amorphous InGaZnO$_4$ with a low mass density of 5.24 g cm⁻³, O atom (bonded to 2 In and 2 Zn; 3.73 Å from the defect) at interstitial H (charge -1; as a hydroxyl; nearest metals In at 2.6 Å, Zn at 2.6 Å, Ga at 3.0 Å, Ga at 3.0 Å and Ga at 3.1 Å) / LAK on r2SCAN geometries (remark: such values missed their lab check; a learned potential made the glass; metals trap two of the electrons, and in HSE06 such forms are almost never as stable as charge +1) / ¹⁷O quadrupole coupling constant (C_Q) -3.29 MHz